According to r2SCAN on r2SCAN+rVV10 geometries, a surface Zn atom (bonded to 4 O; 1.3 Å below the adsorbate-free surface's top heavy atom; Zn-O 1.95 to 2.03 Å) beside the adsorbed product of the step OH* + AcOH → OAc* + H2O on hydroxylated w-ZnO(0001) with a bridging OH coverage of 5.6 nm⁻² (surface concentration Γ = 0.92 nm⁻²) (remark: the slab has an unscreened polarization field; the product may have lower forms) has a net Bader charge of the zinc atom in the ground state of 1.28 e and a QTAIM charge of Zn in the presence of the core hole, including the hole's charge of 1.86 e.